Calculated properties

Task: estimate the RPA@PBEsol result for NbCo2Ga in Fm-3m (remark: doubtful: it includes the strain energy of another functional's geometry).
Answer: E$_{form}$ -0.3 eV atom⁻¹

Task: estimate the MACE-MPA-0 (machine-learned potential) result for Bi$_2$CuIn$_4$NiPd$_2$ in P3m1 (1/1 superlattice).
Answer: elastic modulus C$_{44}$ 18.66 GPa, polycrystalline Poisson's ratio ν (Hill average) 0.381, speed of sound (longitudinal, polycrystalline) 3.150 km s⁻¹, polycrystalline transverse sound velocity 1.381 km s⁻¹ and Debye temperature Θ$_D$ from the average sound velocity 166.9 K